r²SCAN gives cubic rubidium barium iodide Rb6BaI8 (space group Fm-3m) a r2SCAN band gap before spin-orbit correction of 4.69 eV.
r²SCAN gives hexagonal Y-Mg-Pd-Au compound Y3Mg3Pd2Au (space group P-62m) an unscreened free-carrier plasma energy ħω_p of 3.61 eV, a lowest unscreened intraband plasma energy over electric-field directions of 2.70 eV, an energy of the lowest plasmon mode of 11.15 eV, a localised surface plasmon Q factor (−ε1/ε2) for 633 nm light of 0.52, a solar absorptivity of the opaque material of 35 % and a visible light transmittance of a 10 nm film of 31 %.